First-principles data

* Ag3MnCl6 (silver manganese chloride) (space group #14): HSE06 calculated band gap 1.43 eV
* KNaCdO2 (potassium sodium cadmium oxide) (space group #15): HSE06 calculated band gap 2.53 eV
* Ho3Ga5O12 (space group Ia-3d): GW (G0W0@r2SCAN) (remark: 4f levels left out) calculated band gap 6.04 eV
* PtGeSe (space group #29): HSE06 calculated band gap 0.86 eV